First-principles data

Q: What does r²SCAN give for SrLaAu2P2 (space group #164) (ε_[11-20] = -2.4%, uniaxial)?
A: The density of electronic states g(E) within roughly 0.2 eV on either side of the Fermi level is 0.337 states/eV per atom, the total energy per atom referenced to zero strain is 5.677 meV/atom and the σ_uniaxial (tensile > 0) is -3.323 GPa.

Task: estimate the HSE result for rock-salt HfN (space group Fm-3m) (+2% biaxial strain in the (111) plane).
Answer: density of electronic states g(E) within roughly 0.2 eV on either side of the Fermi level 0.258 states/eV per atom, ⟨vF⟩ 12.43 10⁵ m/s, total energy per atom referenced to zero strain 13.45 meV/atom and average in-plane stress (tensile positive) 9.497 GPa

Task: estimate the GGA-PBEsol result for CaScGa (space group P4/nmm).
Answer: density of electronic states g(E) within roughly 0.2 eV on either side of the Fermi level 0.706 states/eV per atom, modulus of rigidity (Hill average) 19.28 GPa, Hill Young's modulus EH 50.39 GPa, single-crystal elastic constant C11 66.52 GPa, single-crystal elastic constant C12 19.31 GPa and single-crystal elastic constant C13 40.38 GPa

Q: What does SCAN give for PbGe2Si5 (space group P3m1)?
A: The density of electronic states g(E) within roughly 0.2 eV on either side of the Fermi level is 0.186 states/eV per atom.

Task: estimate the r²SCAN result for InAl3N2As2 (space group #156) (lattice fixed to that of GaAl3N2As2).
Answer: density of electronic states g(E) within roughly 0.2 eV on either side of the Fermi level 0.070 states/eV per atom

Task: estimate the M06-SX result for Sr2RuGa (space group #160) ((0001) in-plane biaxial strain of -1.5%).
Answer: density of electronic states g(E) within roughly 0.2 eV on either side of the Fermi level 0.701 states/eV per atom and ⟨vF⟩ 4.313 10⁵ m/s

Q: What does vdW-DF3-opt1 give for L12 TaCo3?
A: The density of electronic states g(E) within roughly 0.2 eV on either side of the Fermi level is 0.897 states/eV per atom and the ⟨vF⟩ is 2.686 10⁵ m/s.

Task: estimate the r²SCAN result for TiPt4Al (space group #65) ((001) in-plane biaxial strain of +2%).
Answer: density of electronic states g(E) within roughly 0.2 eV on either side of the Fermi level 0.401 states/eV per atom, total energy per atom referenced to zero strain 6.522 meV/atom and average in-plane stress (tensile positive) 3.319 GPa

Task: estimate the GGA-PBEsol result for ScRhCu4 (space group #216).
Answer: density of electronic states g(E) within roughly 0.2 eV on either side of the Fermi level 0.680 states/eV per atom, modulus of rigidity (Hill average) 62.77 GPa, Hill Young's modulus EH 166.8 GPa, single-crystal elastic constant C11 251.7 GPa, single-crystal elastic constant C12 117.9 GPa and single-crystal elastic constant C44 60.18 GPa

Task: estimate the r²SCAN+D3(BJ)-ATM result for K2TiRuO6 (space group Fm-3m).
Answer: density of electronic states g(E) within roughly 0.2 eV on either side of the Fermi level 0.453 states/eV per atom

Task: estimate the TM result for TiNbCoSi2 (space group #119).
Answer: density of electronic states g(E) within roughly 0.2 eV on either side of the Fermi level 0.732 states/eV per atom, spin polarization P close to the Fermi level 7.47 % and largest atomic spin magnetic moment 1.254 μB

Task: estimate the GGA-PBEsol result for Sc2SbSe (space group #123).
Answer: density of electronic states g(E) within roughly 0.2 eV on either side of the Fermi level 0.453 states/eV per atom, ⟨vF⟩ 5.535 10⁵ m/s, modulus of rigidity (Hill average) 45.46 GPa, Hill Young's modulus EH 114.4 GPa, single-crystal elastic constant C11 133.8 GPa and single-crystal elastic constant C12 79.11 GPa